First-principles data

product complex of the gas-phase protolysis InCp + HI → InI + CpH, singlet / ωB97X-D3(BJ) / entropy relative to the separated reactants at 298 K and 1 bar: -113.6 J/(mol K) / sum of Hirshfeld charges on the atoms of the first reactant: 0.27 e